Simulation summary

GGA-PBEsol predicts that triclinic intermetallic Sr₃Zn₃Al in P1̄ has an electronic DOS in a window of about ±0.4 eV centered on the Fermi energy of 0.721 states/eV per atom.